{"formula": "hydroxylated α-cristobalite SiO2(101) (single silanols, 4.9 OH/nm²)", "case": "C atom (in C3H8ClOSi; bonded to 2 H and 2 C) of the adsorbed product of the step O-Si(nPr)Cl2* + H2O → O-Si(nPr)Cl(OH)* + HCl (earlier: Si(nPr)Cl3 binds at O-H and loses Cl as HCl), coverage 0.61 per nm²", "xc": "HSE06 ΔSCF on r2SCAN+rVV10 geometries", "remark": "not checked against measurements; the product may have lower forms", "core-level C 1s binding-energy shift (relative to C bonded to 2 H and 2 C in gaseous Si(nPr)Cl3) [eV]": -0.72}
{"formula": "pristine molybdenum (110) substrate", "case": "C atom (in C4H10Ga; bonded to 2 H, C and Ga) of reacted GaEt3 (split into C4H10Ga (on Mo) and C2H5 (on Mo)), coverage 0.89 per nm²", "xc": "RPBE ΔSCF on r2SCAN+rVV10 geometries", "remark": "not checked against measurements; other products may be lower", "core-level C 1s binding-energy shift (relative to C bonded to 2 H, C and Ga in gaseous GaEt3, after adding the adsorbate-free surface's work function) [eV]": -1.21}
{"formula": "nitrided SiO2 on 4H-SiC(11-20)", "case": "C atom (bonded to 3 Si at 1.78 to 1.79 Å; 0.0 Å from the defect's centre; 0.7 Å into the 4H-SiC from the interface) at a C dangling bond (backed by three Si) (charge -1; 0.7 Å into the 4H-SiC from the interface) in a stack", "xc": "r2SCAN ΔSCF on HSE06 geometries", "remark": "atoms' shifts narrowly missed their lab check; one small model of the interface", "core-level C 1s binding-energy shift (relative to the mean line inside the 4H-SiC without the defect) [eV]": -2.01}
{"formula": "bare W(110)", "case": "C atom (bonded to 3 C and Ru; one of 2 alike) of intact adsorbed tricarbonyl(2,3-dimethylbutadiene)ruthenium, coverage 0.88 per nm²", "xc": "PBEsol ΔSCF on r2SCAN+rVV10 geometries", "remark": "not checked against measurements; at best metastable, as a reacted form is lower; a charge-transfer final state, so the main line may lie higher", "core-level C 1s binding-energy shift (relative to C bonded to 3 C and Ru in gaseous Ru(dmbd)(CO)3, after adding the adsorbate-free surface's work function) [eV]": -1.14}
{"formula": "hydroxylated α-Al2O3(0001) slab carrying 15.3 bridging OH groups per square nanometer of surface", "case": "C atom (in C12H27HfO3; bonded to 3 H and C; one of 9 alike) of the adsorbed product of the step O-H* + Hf(OtBu)4 → O-Hf(OtBu)3* + tBuOH, coverage 0.73 per nm²", "xc": "PBEsol ΔSCF on r2SCAN+rVV10 geometries", "remark": "not checked against measurements; the product may have lower forms", "core-level C 1s binding-energy shift (relative to C bonded to 3 H and C in gaseous Hf(OtBu)4) [eV]": -1.34}
{"formula": "cubic C (carbon)", "sg": "Fd-3m", "case": "pair made of a monovacancy and a substitutional Sn impurity, charge -2, atom: C with 3 C at 1.51 Å and 1 Sn at 2.09 Å, 2.1 Å from the defect", "xc": "PBEsol ΔSCF on r2SCAN geometries", "remark": "such values missed their lab check", "core-level C 1s binding-energy shift (relative to the perfect crystal) [eV]": -3.66}
{"formula": "a-HfO2 (6.7 OH/nm²)", "case": "C atom (bonded to 3 H and Si; one of 3 alike) of intact adsorbed SiMe3Cl, coverage 0.84 per nm²", "xc": "PBEsol ΔSCF on r2SCAN+rVV10 geometries", "remark": "not checked against measurements; one small patch, and a learned potential made the glass", "core-level C 1s binding-energy shift (relative to C bonded to 3 H and Si in gaseous SiMe3Cl) [eV]": -1.02}
{"formula": "bare Cu(111)", "case": "C atom (bonded to 3 H, and to 3 Cu of the surface) of intact adsorbed CH3, coverage 1.14 per nm²", "xc": "RPBE ΔSCF on r2SCAN+rVV10 geometries", "remark": "not checked against measurements", "core-level C 1s binding-energy shift (relative to C bonded to 4 H in gaseous CH4, after adding the adsorbate-free surface's work function) [eV]": -2.51}
{"formula": "clean amorphous InGaZnO4 surface", "case": "C atom (in CH3; bonded to 3 H, and to O of the surface) of reacted AlMe2Cl (split into CH3AlCl (on O) and CH3 (on O)), coverage 0.86 per nm²", "xc": "HSE06 ΔSCF on r2SCAN+rVV10 geometries", "remark": "not checked against measurements; one small patch, and a learned potential made the glass; other products may be lower", "core-level C 1s binding-energy shift (relative to C bonded to 3 H and Al in gaseous AlMe2Cl) [eV]": 2.73}
{"formula": "NH2- and NH-covered beta-phase Si3N4(0001) (6.0 and 6.0 per nm², respectively)", "case": "C atom (in C8H8O2Ru; bonded to 2 H and 2 C; one of 2 alike) of the adsorbed product of the step Ru(chd)(CO)3 → Ru(chd)(CO)2* + CO (chd = 1,3-cyclohexadiene), coverage 0.67 per nm²", "xc": "PBEsol ΔSCF on r2SCAN+rVV10 geometries", "remark": "not checked against measurements; the product may have lower forms", "core-level C 1s binding-energy shift (relative to C bonded to 2 H and 2 C in gaseous Ru(chd)(CO)3) [eV]": -1.93}
{"formula": "pristine rhodium (111) substrate", "case": "C atom (in C4MoO4; bonded to O and Mo; one of 2 alike) of reacted Mo(CO)6 (split into C4MoO4 (on Rh) and 2 × CO (on Rh)), coverage 1.01 per nm²", "xc": "RPBE ΔSCF on r2SCAN+rVV10 geometries", "remark": "not checked against measurements; other products may be lower", "core-level C 1s binding-energy shift (relative to C bonded to O and Mo in gaseous hexacarbonylmolybdenum, after adding the adsorbate-free surface's work function) [eV]": -3.12}
{"formula": "4H-SiC", "sg": "P63mc", "case": "B on C's site, 4H polytype, charge -1, on the C site with 4 Si at 1.89 Å, atom: C with 4 Si at 1.86 to 1.90 Å, 3.1 Å from the defect", "xc": "r2SCAN ΔSCF", "remark": "such values missed their lab check", "core-level C 1s binding-energy shift (relative to the same site in the perfect crystal) [eV]": -0.51, "core-level C 1s binding-energy shift (relative to the mean over C's sites in the perfect crystal) [eV]": -0.48, "initial-state part of the C 1s shift (relative to the same site in the perfect crystal) [eV]": -0.49, "final-state (screening) part of the C 1s shift (relative to the same site in the perfect crystal) [eV]": -0.02}